First-principles data

SnTl$_2$F$_4$ (P2$_1$/m) | HSE06 | calculated direct gap E$_g$^dir 3.38 eV | calculated band gap with SOC 3.12 eV | calculated direct band gap with SOC 3.34 eV
Rb3Ag(PO4)2 (P-1) | r2SCAN | calculated direct gap E$_g$^dir 1.35 eV
CuB2S4O16 (P-1) | HSE06 | calculated direct gap E$_g$^dir 4.46 eV
WIn$_2$O$_4$ (P$\bar{3}$m1) | HSE06 | calculated direct gap E$_g$^dir 3.24 eV | calculated band gap with SOC 2.72 eV